Simulation summary

RuO4 adsorbed on H-terminated 4H-SiC(0001), with one H on each top Si atom (molecularly adsorbed at 1.02 per nm²) was studied in r2SCAN+rVV10 (remark: at best metastable, as a reacted form is lower in r2SCAN+rVV10), where its shortest nonbonded Ru···H distance between adsorbate Ru and surface H equals 3.23 Å and its largest adsorption-induced change in Ru-O bond length equals 0.002 Å.
Within LDA, Al-doped monoclinic Hf0.5Zr0.5O2 (P21/c) with Al on 6.25% of cation sites and charge-compensating vacancies on 1.56% of O sites (-3% biaxial strain relative to the polar phase's (001) plane, lowest-energy orientation for this phase, one Hf15Zr15Al2O63 SQS cell) (remark: not checked against measurements) is found to have an energy relative to the polar o-phase (Pca2_1) film of -28.4 meV per formula unit.